Within DFT-HSE06, a Sc substitutional on Hf neighboring a Ti substitutional on Hf in m-HfO2 (remark: shallow levels aren't counted) is found to have a highest charge state in which the defect is stable of 2 e and a lowest charge at which the defect is stable of -3 e.